First-principles data

Formula  Space group  Case  Method  Remark  Result
clean Si(001)-2×1  -  band of the wag of SiH2 bonded to Cl and Si (one mode per cell) at the reacting site after the step SiH3Cl(g) → SiH2Cl* + H* (at the two atoms of one dimer (bare Si and bare Si)), 2.4 nm² cell  r2SCAN+rVV10  not checked against measurements; this method's intensities are noisy on Si and Ge, and weak ones by twofold or more; the product may have lower forms  absolute IR intensity A per cell (E-field perpendicular to the surface) 52 km/mol
GaAs  F-43m  As vacancy at the intrinsic stacking fault on (111), charge +1  PBEsol on rescaled r2SCAN geometries (VASP)  not checked against measurements; uncertain by about 0.005 eV from the potential step across the fault  dopant segregation energy at the site closest to the fault plane, taken from the side of the polar fault with the lower dopant energy, negative values meaning segregation is favored -0.095 eV
ZnInGaO4 (indium gallium zinc oxide)  No. 160  K incorporated on the Zn sublattice  r2SCAN with HSE06 band edges + a polaron self-interaction correction  such peaks were too low in GaN; this method missed its lab check on levels  luminescence band maximum for radiative capture of an electron by the defect with charge 0 1.14 eV
boron at the Σ5 (001) twist grain boundary in face-centered cubic iridium  -  one segregated atom for every 0.74 nm² of boundary  RPBE  the same calculation in r2SCAN missed its lab check  segregation energy at the most stable site, relative to an interstitial site in bulk Ir (negative = favorable segregation) -1.25 eV
hydroxylated MgO(111), with 13.1 bridging OH per nm²  -  reaction O-H* + HfCl4 → O-HfCl3* + HCl (first ligand exchange), 0.91 nm² cell  r2SCAN+rVV10  -  d(H–Cl) at the TS (bond formed) 1.45 Å; d(Hf–O) at the TS (bond formed) 2.23 Å; transition-state interatomic distance of the O–H bond broken in the reaction 1.43 Å; transition-state interatomic distance of the Hf–Cl bond broken in the reaction 3.37 Å; lower bound on the imaginary frequency of the transition state 295 1/cm
thermal ALD of WSi2 on Si-terminated tetragonal WSi2(112) using WCl6 and then SiH2Cl2  -  doses: 10 Pa for 2 s then 100 Pa for 10 s, with 5 s purges  a mean-field microkinetic model on rev-vdW-DF2 (worse than guessing on published processes)  this model missed its lab check; some by-products' volatility is assumed; whether it grows is reversed if a metal atom can join or leave the film with one halogen; saturation is unsure, as dense layers rebuild the surface; by-products leave only because the model's crowding weakens their binding; self-limited growth; the amount may depend on the film's assumed reach  net per-cycle Si growth at 400 °C 2.2 atoms/nm²; net per-cycle W growth at 400 °C 1.1 atoms/nm²
Ge(001) surface with a 2×1 surface unit cell and H termination  -  reaction H* + H* → H2(g) (recombinative desorption; both atoms leave one Ge atom) with both atoms from the first of two neighbouring top atoms that aren't dimerised (GeH-H and GeH-H), 2.56 nm² surface cell  ωB97M-V//r2SCAN+rVV10  not checked against measurements  reaction energy to the separated products 1.11 eV; reaction energy to the adsorbed products, before desorption 1.17 eV
interstitially incorporated H close to where an amorphous HfO2 film meets a single layer of WSe2  -  on the a-HfO2 side, 6.7 Å from interface 2, bonds: 1 O at charge +1, 2 Hf at charge -1  HISS  one site in one model; shallow levels aren't counted  equilibrium charge state at EF = E_VBM of monolayer WSe2 1 e; charge state with the lowest formation energy for EF at the CBM of ML WSe2 -1 e
gaseous AlCl(NMe2)2  -  name: chlorobis(dimethylamido)aluminium  ωB97M-V//ωB97X-D3(BJ)  not checked against measurements  adiabatic ionisation energy 7.93 eV; adiabatic EA 0.11 eV; anion vertical detachment energy 1.34 eV
amorphous HfO2 surface bearing 6.7 OH groups per nm²  -  inhibitor layer of benzaldehyde (bound by benzaldehyde → benzaldehyde*), 1.19 nm² supercell  optB88-vdW//r2SCAN+rVV10  r2SCAN+rVV10 missed its lab check on layers' densities and losses; one more molecule would fit; one patch of a glass that a learned potential made; this layer may not form  incremental reaction energy per molecule from 0 to 0.8 molecules per nm² -1.38 eV; incremental reaction energy per molecule from 0.8 to 1.7 molecules per nm² -0.89 eV
indium-doped wurtzite GaN (50% of cation sites)  -  no applied stress, one SQS realization with cell contents Ga24In24N48  r2SCAN meta-GGA  not checked against measurements  √(C33^D/ρ) 6.76 km/s
alpha-quartz silica  P3_221  B_Si–Na_i center, charge +1, C1 symmetry, local vibrational mode: the 2nd highest of 4  PBEsol at r2SCAN's lattice  its lab check passed, but had no case like this; may lie within the host's longitudinal optical band  ω_harm 1265 1/cm